bare Pt(111), one impact of a neutral 14.3 eV Xe atom, incident at 45° from the normal, on a line that passes 1.69 Å from Pt at the top and 0.41 Å from Pt at the top, slab at 0 K, at the moment of the greatest force on the projectile by PBEsol on r2SCAN geometries (remark: not checked against measurements; one trajectory, not a mean) -> potential energy change ΔE$_{pot}$ from the resting slab and far-off projectile 3.21 eV
pristine W(100), one impact of a neutral 15 eV He atom, incident along the normal, on a line that passes 0.42 Å from W at the top and 1.76 Å from W 1.5 Å below the top, slab at 0 K, at the moment of the greatest force on the projectile by RPBE on r2SCAN geometries (remark: not checked against measurements; one trajectory, not a mean) -> potential energy change ΔE$_{pot}$ from the resting slab and far-off projectile 13.54 eV
Si(100)-(2×1) with H-saturated dimers (1 H on each dimer Si), one impact of a neutral 25 eV Ar atom, incident along the normal, on a line that passes 1.92 Å from Si 1.2 Å below the top and 0.14 Å from Si 2.5 Å below the top, slab at 0 K, at the moment of the greatest force on the projectile by r2SCAN meta-GGA (remark: not checked against measurements; one trajectory, not a mean) -> potential energy change ΔE$_{pot}$ from the resting slab and far-off projectile 13.77 eV
graphite(0001) slab, one impact of a neutral 5 eV Ar atom, incidence angle 45° from the surface normal, impact parameters 1.90 and 0.92 Å to two top-layer C atoms, slab at 0 K, at peak force on the projectile by r2SCAN meta-GGA (remark: not checked against measurements; one trajectory, not a mean) -> potential energy change ΔE$_{pot}$ from the resting slab and far-off projectile 1.73 eV
SiO$_{2}$ (amorphous, 1.4 free OH/nm²), one impact of a neutral 25 eV Ar atom, incident along the normal, aimed at a point 0.1 Å from the middle of the widest gap between the top atoms, on a line that passes 0.78 Å from O 3.4 Å below the top and 1.48 Å from Si 3.7 Å below the top, slab at 0 K, at the moment of the greatest force on the projectile by r2SCAN+rVV10 on r2SCAN geometries (remark: not checked against measurements; one trajectory, not a mean; a learned potential made the glass) -> potential energy change ΔE$_{pot}$ from the resting slab and far-off projectile 7.96 eV
HfO$_{2}$($\bar{1}$11) (monoclinic, clean surface), one impact of a neutral 50 eV Ar atom, incident along the normal, on a line that passes 0.83 Å from O 1.0 Å below the top and 1.46 Å from Hf 1.5 Å below the top, slab at 0 K, at the moment of the greatest force on the projectile by RPBE on r2SCAN geometries (remark: not checked against measurements; one trajectory, not a mean) -> potential energy change ΔE$_{pot}$ from the resting slab and far-off projectile 23.42 eV